## elementary step AlHF<sub>2</sub>* + * → AlHF* + F* on Ru(0001)
optB88-vdW//rev-vdW-DF2 results
remark: the same calculation in rev-vdW-DF2 missed its lab check
activation barrier from the adsorbed reactant: 1.01 eV
energy of the transition state relative to the gas-phase reactant: -1.34 eV

## loss of one H atom from adsorbed N<sub>2</sub>H<sub>4</sub> to the Ir(111) surface, leaving NH<sub>2</sub>NH* and H*, at a fluorine precoverage of 7.8 atoms per nm², in-plane cell area 1.03 nm²
rev-vdW-DF2 results
remark: this method missed its lab check on clean surfaces' barriers; the barrier may be too high, as the path starts above the reactants' lowest state
activation barrier from the adsorbed reactant: 1.68 eV
reverse activation barrier from the separately adsorbed products: 1.12 eV
energy of the transition state less that on the clean surface, both relative to the gas: -1.07 eV

## reaction Mo(acac)* → Mo(CH3C(O)CHC(CH2)O)* + H* on Mo(111), acac: acetylacetonate
rev-vdW-DF2 results
remark: this method missed its lab check
activation barrier from the adsorbed reactant: 0.46 eV

## cyclo[C(CO)CHCHCHCH]* → cyclo[C(C)CHCHCHCH]* + O* on Rh(211)
rev-vdW-DF2 results
remark: this method missed its lab check
activation barrier from the adsorbed reactant: 0.88 eV
energy of the transition state relative to the gas-phase reactant: -2.91 eV